Within DFT-PBEsol, Fe2GaC [P-6m2] (-3% biaxial strain in the (10-10) plane) is found to have a net spin moment of 0.00 μB/atom.
ordered Hg$_{0.25}$Zn$_{0.75}$S$_{0.75}$Te$_{0.25}$ [R3m] (+0.8% biaxial strain parallel to (0001)) was studied in Stillinger-Weber (force field), where its strain-induced change in total energy equals 1.039 meV per atom and its average of the two in-plane principal stresses (tension taken as positive) equals 0.948 GPa.
LaPdInGa2 [Imm2] (+1.5% biaxial strain in the (100) plane) was studied in DFT-PBEsol, where its density of electronic states g(E) within roughly 0.2 eV on either side of the Fermi level equals 0.506 states/eV per atom, its strain-induced change in total energy equals 4.074 meV per atom and its average of the two in-plane principal stresses (tension taken as positive) equals 2.010 GPa.
BiNa$_{2}$S$_{2}$ScSe$_{2}$ [P2/m] was studied in DFT (r2SCAN), where its strong-absorption onset (α = 10 μm⁻¹) equals 2.648 eV, its reflectance (589 nm) equals 27.42 %, its refractive index at 589 nm equals 3.198, its k (589 nm) equals 0.001, its refractive index at 193 nm equals 0.839 and its k (193 nm) equals 1.651.